Calculated properties

PBEsol predicts that CdLiPSe4 in I-4 has a formation energy from the elements of -0.46 eV per atom.